Simulation summary

InGaZnO₄ in a low-density amorphous state at 5.53 g/cm³, O atom (bonded to 1 In, 1 Ga and 2 Zn at 1.88 to 2.21 Å), no defects, quench #5 / LAK on r2SCAN geometries (remark: such values missed their lab check; a learned potential made the glass) / electric quadrupole coupling constant C_Q of the O-17 nucleus -1.60 MHz